Relaxed structures from a DFT study of interstitial Be at the Ga core of the 90° Shockley partial in GaSb (F-43m)

They can include metastable forms and reference structures, such as a clean host or a free molecule. Learned potentials proposed many of the starting structures, and made any amorphous part.

The defect in the dipole's cell (BeGa288Sb288, charge +2), relaxed in r2SCAN:
577
Lattice="21.2393 -21.3152 0.0118 23.7565 21.3152 -0.032 0 0 17.3492" pbc="T T T"
Sb 22.118 -18.204 0.017
Ga 24.589 -17.301 0.022
Sb 16.975 -14.638 0.011
Sb 24.486 -14.647 0.013
Ga 19.483 -13.747 0.014
Ga 26.948 -13.711 0.012
Sb 11.882 -11.106 0.02
Sb 19.444 -11.085 0.007
Sb 26.92 -11.073 0.003
Ga 21.953 -10.205 0.006
Sb 29.429 -7.571 -0.005
Sb 21.985 -7.545 0.003
Ga 9.301 -6.656 0.016
Ga 24.492 -6.657 0
Ga 31.918 -6.701 0.017
Sb 31.965 -4.052 0.014
Sb 9.201 -3.988 0.023
Sb 24.609 -3.996 -0.003
Ga 4.14 -3.106 0.019
Ga 27.121 -3.102 -0.009
Ga 1.216 0.454 0.037
Sb 22.862 3.106 -0.008
Sb 38.352 3.062 0.005
Sb 8.264 3.153 -0.002
Sb 15.565 3.305 -0.006
Ga 25.389 4.011 -0.007
Ga 40.847 4.018 -0.009
Ga 18.057 4.086 0.003
Sb 33.099 6.598 0.023
Sb 18.084 6.712 0.005
Sb 25.505 6.667 -0.004
Ga 28.027 7.544 0.001
Ga 35.63 7.514 -0.006
Ga 13.145 7.579 -0.015
Ga 20.571 7.58 -0.005
Sb 13.13 10.2 -0.011
Sb 20.583 10.222 0.001
Sb 28.064 10.207 -0.003
Ga 15.617 11.058 0.027
Ga 23.07 11.113 -0.008
Ga 30.581 11.085 0.012
Sb 23.025 13.767 -0.011
Sb 30.549 13.756 -0.004
Ga 18.057 14.579 -0.015
Ga 25.516 14.655 -0.012
Sb 25.404 17.312 -0.019
Ga 20.402 18.184 -0.017
Sb 3.759 -0.451 0.106
Ga 8.491 0.497 0.078
Ga 14.883 0.768 0.131
Ga 33.076 3.905 0.068
Sb 15.585 13.69 0.068
Ga 34.466 -3.262 0.188
Sb 34.984 -0.683 0.695
Ga 12.458 0.678 1.515
Sb 37.623 -0.656 1.917
Sb 13.235 -3.909 2.026
Ga 13.168 -6.6 2.099
Ga 15.834 -3.03 2.11
Sb 31.101 -0.501 2.119
Sb 16.261 -0.374 2.119
Sb 23.722 -0.447 2.141
Ga 18.812 0.469 2.139
Ga 26.278 0.457 2.088
Ga 42.507 0.474 2.14
Sb 26.64 3.102 2.149
Sb 11.876 3.222 2.095
Ga 14.323 4.163 2.141
Ga 9.415 7.597 2.119
Sb 21.651 17.289 2.15
Ga 24.118 18.194 2.148
Sb 18.389 -18.191 2.18
Ga 20.876 -17.288 2.187
Sb 20.752 -14.637 2.179
Sb 28.188 -14.608 2.165
Ga 15.659 -13.8 2.18
Ga 23.243 -13.751 2.18
Sb 15.653 -11.111 2.171
Sb 23.201 -11.097 2.172
Sb 30.631 -11.094 2.153
Ga 33.129 -10.277 2.165
Ga 10.621 -10.184 2.194
Ga 18.176 -10.209 2.179
Ga 25.69 -10.201 2.176
Sb 33.115 -7.655 2.167
Sb 25.715 -7.551 2.169
Sb 10.627 -7.487 2.183
Sb 18.213 -7.534 2.179
Ga 20.742 -6.658 2.172
Ga 28.211 -6.679 2.162
Sb 5.448 -3.973 2.195
Sb 20.863 -3.994 2.174
Sb 28.302 -4.024 2.16
Ga 38.003 -3.27 2.168
Ga 30.796 -3.158 2.185
Ga 23.392 -3.096 2.162
Ga 7.954 -3.034 2.231
Sb 4.593 3.103 2.177
Sb 19.163 3.112 2.174
Ga 36.937 3.856 2.167
Ga 21.665 4.008 2.166
Ga 29.211 3.963 2.158
Ga 7.019 4.076 2.151
Sb 29.297 6.637 2.161
Sb 36.887 6.564 2.156
Sb 21.771 6.662 2.165
Sb 14.358 6.771 2.177
Ga 31.842 7.495 2.205
Ga 16.858 7.572 2.177
Ga 24.27 7.564 2.164
Sb 16.859 10.201 2.19
Sb 24.308 10.223 2.164
Sb 31.866 10.189 2.179
Ga 19.337 11.093 2.17
Ga 26.813 11.113 2.164
Sb 19.292 13.737 2.169
Sb 26.786 13.777 2.16
Ga 21.766 14.638 2.16
Ga 29.293 14.675 2.167
Sb 23.769 20.852 2.162
Ga 35.589 -6.811 2.278
Ga 5.069 0.46 2.254
Sb 34.29 3.006 2.291
Sb 35.559 -4.182 2.377
Sb 7.668 -0.365 2.424
Ga 33.547 0.442 2.611
Sb 12.695 -0.431 3.948
Ga 12.044 -3.038 4.229
Sb 41.226 -0.464 4.246
Ga 29.868 0.445 4.238
Ga 38.651 0.452 4.201
Sb 16.973 -14.651 4.344
Sb 24.481 -14.652 4.349
Ga 19.483 -13.759 4.346
Sb 19.448 -11.097 4.341
Sb 26.907 -11.117 4.341
Ga 29.389 -10.253 4.33
Ga 14.395 -10.174 4.331
Ga 21.957 -10.214 4.341
Sb 21.989 -7.555 4.335
Sb 29.382 -7.623 4.333
Sb 14.413 -7.479 4.307
Ga 31.881 -6.848 4.335
Ga 24.492 -6.659 4.336
Ga 16.951 -6.596 4.332
Sb 31.879 -4.233 4.33
Sb 24.607 -4.004 4.327
Sb 17.035 -3.912 4.335
Ga 19.614 -3.078 4.332
Ga 27.114 -3.117 4.327
Sb 27.38 -0.462 4.297
Ga 1.243 0.462 4.329
Ga 22.5 0.459 4.325
Sb 15.453 3.131 4.291
Sb 22.873 3.104 4.329
Sb 38.322 3.095 4.321
Sb 8.198 3.234 4.345
Ga 17.947 4.004 4.335
Ga 25.402 4.004 4.319
Ga 40.846 4.005 4.31
Ga 10.652 4.137 4.316
Sb 18.046 6.652 4.342
Sb 25.519 6.668 4.325
Sb 10.661 6.756 4.274
Ga 20.537 7.541 4.332
Ga 35.631 7.498 4.336
Ga 13.135 7.615 4.345
Ga 28.042 7.557 4.324
Sb 13.123 10.233 4.344
Sb 20.566 10.19 4.332
Sb 28.088 10.23 4.326
Ga 23.052 11.095 4.333
Ga 30.61 11.132 4.337
Sb 23.012 13.75 4.329
Sb 30.613 13.822 4.328
Ga 18.056 14.6 4.347
Ga 25.501 14.64 4.326
Sb 25.383 17.296 4.318
Ga 20.409 18.201 4.314
Sb 22.129 -18.201 4.353
Ga 24.601 -17.299 4.36
Ga 26.955 -13.759 4.351
Sb 11.883 -11.116 4.355
Ga 9.379 -6.523 4.359
Sb 39.217 -4.07 4.361
Sb 9.388 -3.809 4.363
Ga 4.109 -3.119 4.353
Sb 3.752 -0.46 4.356
Sb 19.926 -0.428 4.365
Ga 15.175 0.475 4.366
Sb 30.437 3.059 4.354
Sb 33.093 6.587 4.405
Ga 15.625 11.04 4.368
Sb 15.605 13.664 4.408
Ga 34.288 -3.288 4.542
Ga 33.059 3.892 4.466
Ga 8.774 0.668 4.695
Sb 33.796 -0.696 5.068
Ga 11.045 0.66 5.706
Sb 31.144 -0.674 6.258
Sb 37.663 -0.505 6.432
Ga 42.49 0.457 6.42
Sb 11.837 3.127 6.414
Sb 18.366 -18.203 6.516
Ga 20.863 -17.304 6.523
Sb 20.742 -14.648 6.52
Sb 28.189 -14.609 6.533
Ga 23.238 -13.765 6.522
Ga 15.706 -13.746 6.512
Sb 15.677 -11.075 6.496
Sb 23.191 -11.11 6.515
Sb 30.635 -11.102 6.498
Ga 10.622 -10.181 6.522
Ga 18.193 -10.188 6.501
Ga 25.681 -10.221 6.51
Ga 33.12 -10.247 6.525
Sb 25.697 -7.573 6.508
Sb 33.11 -7.623 6.531
Sb 10.631 -7.484 6.523
Sb 18.224 -7.521 6.488
Ga 20.75 -6.652 6.497
Ga 28.194 -6.724 6.51
Ga 13.164 -6.568 6.491
Sb 28.253 -4.079 6.505
Sb 5.42 -4.011 6.51
Sb 20.871 -3.993 6.487
Sb 13.214 -3.872 6.485
Ga 30.74 -3.275 6.478
Ga 37.962 -3.169 6.509
Ga 7.909 -3.057 6.515
Ga 23.399 -3.097 6.492
Ga 15.807 -3.01 6.538
Sb 23.724 -0.449 6.486
Ga 26.242 0.475 6.478
Sb 4.591 3.114 6.52
Sb 19.137 3.096 6.503
Sb 26.62 3.116 6.498
Ga 14.312 4.029 6.476
Ga 21.648 3.994 6.493
Ga 29.171 4.001 6.492
Ga 37.043 3.986 6.527
Ga 7.029 4.075 6.54
Sb 14.339 6.67 6.489
Sb 21.764 6.653 6.499
Sb 29.282 6.664 6.503
Sb 36.953 6.654 6.503
Ga 16.828 7.537 6.512
Ga 24.268 7.548 6.494
Ga 31.819 7.537 6.54
Ga 9.425 7.581 6.466
Sb 16.848 10.175 6.533
Sb 24.303 10.206 6.497
Sb 31.859 10.218 6.514
Ga 19.332 11.064 6.502
Ga 26.808 11.093 6.496
Sb 19.301 13.707 6.499
Sb 26.773 13.754 6.492
Ga 21.765 14.644 6.495
Ga 29.276 14.644 6.492
Sb 21.655 17.302 6.488
Ga 24.126 18.207 6.487
Sb 23.799 20.869 6.464
Ga 35.597 -6.8 6.581
Sb 35.566 -4.171 6.648
Sb 7.326 -0.44 6.611
Ga 4.847 0.454 6.561
Ga 18.681 0.459 6.559
Sb 34.523 3.06 6.635
Sb 16.079 -0.35 6.704
Ga 35.237 0.488 6.945
Sb 11.06 -0.433 8.197
Ga 30.129 0.449 8.538
Sb 14.443 -7.519 8.638
Ga 11.701 -3.024 8.552
Sb 27.539 -0.459 8.582
Sb 41.384 -0.467 8.625
Ga 38.901 0.435 8.552
Ga 22.525 0.46 8.645
Sb 30.474 3.089 8.632
Ga 10.681 4.089 8.589
Sb 10.66 6.71 8.626
Sb 22.125 -18.205 8.695
Ga 24.6 -17.305 8.7
Sb 24.492 -14.651 8.692
Sb 16.976 -14.638 8.686
Ga 19.483 -13.743 8.687
Ga 26.959 -13.72 8.692
Sb 11.882 -11.102 8.695
Sb 19.442 -11.079 8.679
Sb 26.924 -11.081 8.684
Ga 14.404 -10.199 8.667
Ga 21.952 -10.201 8.679
Ga 29.421 -10.232 8.68
Sb 29.432 -7.582 8.681
Sb 21.981 -7.541 8.674
Ga 24.489 -6.653 8.674
Ga 31.917 -6.702 8.692
Ga 9.298 -6.638 8.69
Ga 16.98 -6.646 8.666
Sb 31.964 -4.053 8.689
Sb 39.207 -4.1 8.654
Sb 9.205 -3.972 8.691
Sb 17.101 -3.983 8.655
Sb 24.605 -3.993 8.668
Ga 4.14 -3.108 8.693
Ga 19.654 -3.105 8.664
Ga 27.118 -3.101 8.665
Sb 20.011 -0.459 8.654
Ga 8.597 0.431 8.744
Ga 1.221 0.452 8.711
Sb 8.271 3.103 8.669
Sb 22.862 3.105 8.665
Sb 38.353 3.062 8.679
Sb 15.533 3.24 8.671
Ga 33.075 3.906 8.742
Ga 25.387 4.011 8.666
Ga 40.848 4.018 8.666
Ga 18.013 4.066 8.671
Sb 33.099 6.599 8.697
Sb 18.076 6.695 8.677
Sb 25.505 6.667 8.669
Ga 28.027 7.544 8.674
Ga 35.629 7.517 8.668
Ga 13.139 7.567 8.652
Ga 20.562 7.571 8.669
Sb 13.129 10.19 8.66
Sb 20.579 10.215 8.675
Sb 28.064 10.207 8.671
Ga 15.614 11.053 8.7
Ga 23.066 11.11 8.666
Ga 30.58 11.088 8.686
Sb 15.584 13.687 8.742
Sb 23.023 13.764 8.664
Sb 30.551 13.758 8.669
Ga 18.056 14.577 8.659
Ga 25.514 14.654 8.662
Sb 25.404 17.311 8.656
Ga 20.402 18.183 8.658
Sb 3.762 -0.452 8.772
Ga 34.464 -3.263 8.863
Ga 14.96 0.68 8.976
Sb 34.983 -0.684 9.37
Ga 12.676 0.645 9.973
Sb 37.622 -0.657 10.591
Sb 13.226 -3.867 10.672
Sb 11.921 3.126 10.701
Sb 28.2 -14.629 10.846
Sb 15.652 -11.109 10.844
Sb 23.199 -11.096 10.845
Sb 30.643 -11.139 10.845
Ga 33.127 -10.281 10.834
Ga 25.688 -10.2 10.849
Sb 33.112 -7.659 10.84
Sb 25.713 -7.549 10.842
Ga 20.739 -6.657 10.846
Ga 28.208 -6.677 10.838
Ga 13.169 -6.56 10.768
Sb 20.864 -3.994 10.847
Sb 28.3 -4.021 10.834
Ga 38.002 -3.272 10.842
Ga 23.392 -3.093 10.836
Ga 15.855 -3.045 10.804
Sb 31.096 -0.5 10.791
Sb 23.73 -0.445 10.811
Ga 26.281 0.46 10.76
Ga 42.507 0.472 10.814
Sb 19.166 3.109 10.837
Sb 26.642 3.105 10.821
Ga 36.936 3.856 10.841
Ga 21.662 4.009 10.837
Ga 29.212 3.965 10.831
Ga 7.044 4.051 10.808
Ga 14.314 4.165 10.803
Sb 29.299 6.639 10.834
Sb 36.886 6.565 10.83
Sb 21.773 6.662 10.837
Sb 14.366 6.769 10.841
Ga 9.443 7.537 10.817
Ga 16.861 7.574 10.845
Ga 24.271 7.564 10.838
Sb 24.308 10.222 10.838
Ga 19.338 11.094 10.844
Ga 26.812 11.112 10.837
Sb 19.292 13.737 10.843
Sb 26.785 13.774 10.834
Ga 21.766 14.637 10.834
Ga 29.291 14.671 10.84
Sb 21.651 17.289 10.824
Ga 24.118 18.194 10.822
Sb 23.769 20.851 10.833
Sb 18.389 -18.192 10.855
Ga 20.876 -17.288 10.859
Sb 20.751 -14.636 10.852
Ga 15.658 -13.798 10.854
Ga 23.242 -13.75 10.851
Ga 10.622 -10.173 10.867
Ga 18.174 -10.207 10.852
Sb 10.633 -7.474 10.853
Sb 18.21 -7.532 10.853
Sb 5.446 -3.979 10.87
Ga 30.793 -3.158 10.859
Ga 7.953 -3.048 10.901
Sb 16.422 -0.429 10.873
Ga 5.061 0.455 10.924
Ga 18.914 0.457 10.854
Sb 4.606 3.099 10.861
Ga 31.843 7.499 10.879
Sb 16.861 10.202 10.862
Sb 31.869 10.194 10.852
Ga 35.588 -6.815 10.951
Sb 34.289 3.006 10.965
Sb 35.559 -4.185 11.051
Sb 7.651 -0.384 11.065
Ga 33.543 0.442 11.283
Sb 12.696 -0.4 12.513
Ga 12.062 -2.995 12.894
Sb 41.225 -0.465 12.92
Ga 29.868 0.446 12.913
Ga 38.65 0.451 12.875
Sb 15.463 3.121 12.942
Ga 10.714 3.991 12.915
Sb 22.127 -18.2 13.026
Ga 24.599 -17.297 13.03
Sb 16.971 -14.652 13.017
Sb 24.479 -14.651 13.022
Ga 19.481 -13.758 13.019
Ga 26.953 -13.761 13.015
Sb 11.883 -11.115 13.027
Sb 19.446 -11.097 13.014
Sb 26.907 -11.118 13.012
Ga 29.392 -10.259 12.999
Ga 14.394 -10.169 13.002
Ga 21.954 -10.213 13.014
Sb 21.987 -7.554 13.009
Sb 29.383 -7.627 13.004
Sb 14.412 -7.473 12.972
Ga 31.88 -6.849 13.008
Ga 24.489 -6.657 13.008
Ga 16.957 -6.611 13.02
Ga 9.383 -6.519 13.031
Sb 31.878 -4.234 13.003
Sb 39.216 -4.071 13.035
Sb 24.606 -4.001 13.001
Sb 17.049 -3.934 13.021
Sb 9.403 -3.803 13.031
Ga 4.108 -3.125 13.026
Ga 19.626 -3.086 13.013
Ga 27.112 -3.111 12.999
Sb 3.743 -0.466 13.025
Sb 27.379 -0.457 12.972
Ga 1.236 0.462 13.003
Ga 15.175 0.453 13.011
Ga 22.553 0.46 13.019
Sb 22.881 3.109 13
Sb 30.436 3.06 13.029
Sb 38.32 3.094 12.994
Sb 8.213 3.219 13.041
Ga 17.952 4.004 12.997
Ga 25.407 4.009 12.994
Ga 40.843 4.004 12.982
Sb 10.7 6.651 12.981
Sb 18.051 6.653 13.01
Sb 25.522 6.672 12.999
Ga 20.541 7.542 13.004
Ga 35.63 7.499 13.009
Ga 13.139 7.617 13.001
Ga 28.045 7.559 12.999
Sb 13.118 10.233 13.014
Sb 20.568 10.192 13.006
Sb 28.09 10.232 13
Ga 15.624 11.036 13.04
Ga 23.053 11.095 13.006
Ga 30.612 11.134 13.01
Sb 23.012 13.75 13.003
Sb 30.617 13.824 13.001
Ga 18.055 14.598 13.02
Ga 25.501 14.639 12.999
Sb 25.381 17.294 12.994
Ga 20.408 18.2 12.988
Sb 20.003 -0.44 13.067
Ga 33.058 3.893 13.14
Sb 33.093 6.588 13.079
Sb 15.603 13.661 13.081
Ga 34.287 -3.289 13.216
Ga 8.653 0.644 13.361
Sb 33.795 -0.696 13.74
Ga 10.997 0.592 14.27
Sb 31.145 -0.674 14.933
Sb 13.221 -3.88 15.14
Sb 37.663 -0.506 15.107
Ga 42.487 0.457 15.094
Ga 14.411 4.113 15.125
Ga 9.433 7.565 15.124
Sb 23.796 20.869 15.14
Sb 18.361 -18.204 15.189
Ga 20.857 -17.304 15.194
Sb 20.739 -14.648 15.193
Sb 28.186 -14.597 15.202
Ga 23.232 -13.763 15.193
Ga 15.705 -13.748 15.185
Sb 15.676 -11.077 15.167
Sb 23.189 -11.109 15.187
Sb 30.639 -11.113 15.163
Ga 10.624 -10.185 15.196
Ga 18.195 -10.197 15.18
Ga 25.678 -10.219 15.179
Ga 33.12 -10.247 15.198
Sb 25.696 -7.571 15.179
Sb 33.109 -7.624 15.205
Sb 10.633 -7.486 15.194
Sb 18.229 -7.532 15.171
Ga 20.754 -6.658 15.176
Ga 28.191 -6.717 15.175
Ga 13.168 -6.579 15.163
Sb 28.252 -4.073 15.175
Sb 5.417 -4.016 15.186
Sb 20.878 -4 15.168
Ga 30.74 -3.275 15.152
Ga 37.961 -3.17 15.183
Ga 7.916 -3.087 15.183
Ga 23.406 -3.099 15.172
Ga 15.812 -3.024 15.216
Sb 23.747 -0.452 15.183
Ga 4.815 0.459 15.233
Ga 18.727 0.476 15.226
Ga 26.258 0.476 15.164
Sb 4.587 3.119 15.192
Sb 11.959 3.077 15.207
Sb 19.148 3.112 15.171
Sb 26.622 3.118 15.174
Ga 21.661 4 15.165
Ga 29.173 4.003 15.168
Ga 37.042 3.985 15.201
Ga 7.022 4.092 15.212
Sb 14.357 6.731 15.156
Sb 21.768 6.658 15.173
Sb 29.283 6.666 15.178
Sb 36.953 6.653 15.176
Ga 31.82 7.537 15.215
Ga 16.855 7.558 15.182
Ga 24.272 7.55 15.169
Sb 16.857 10.191 15.207
Sb 24.305 10.209 15.172
Sb 31.86 10.218 15.188
Ga 19.341 11.073 15.175
Ga 26.81 11.093 15.17
Sb 19.304 13.714 15.174
Sb 26.773 13.754 15.166
Ga 21.767 14.648 15.169
Ga 29.277 14.639 15.164
Sb 21.655 17.304 15.162
Ga 24.125 18.208 15.162
Ga 35.597 -6.801 15.254
Sb 35.565 -4.172 15.322
Sb 7.289 -0.469 15.307
Sb 16.117 -0.355 15.325
Sb 34.522 3.059 15.309
Ga 35.236 0.487 15.618
Be 12.718 1.034 16.474
Sb 10.943 -0.548 16.897
Ga 30.136 0.448 17.216
Ga 38.901 0.435 17.226
Ga 14.406 -10.208 17.341
Ga 29.415 -10.216 17.332
Sb 14.446 -7.528 17.31
Ga 16.981 -6.651 17.344
Sb 39.207 -4.098 17.329
Sb 17.102 -3.984 17.334
Ga 11.739 -3.137 17.253
Ga 19.656 -3.107 17.339
Sb 20.001 -0.458 17.338
Sb 27.549 -0.461 17.266
Sb 41.384 -0.466 17.301
Ga 22.521 0.462 17.327
Sb 30.475 3.088 17.308
Ga 10.684 4.121 17.297
Sb 10.66 6.738 17.3
